compound  symmetry  case  functional  total spin magnetic moment of the cell [μB]  maximum atom-resolved spin moment [μB]
Ti$_2$Ru$_3$Sb$_2$  R3m, no. 160  neutral titanium-on-ruthenium antisite defect (Ti$_{Ru}$) (site 2 of 3), 28-atom cell  HLE17  3.922  1.345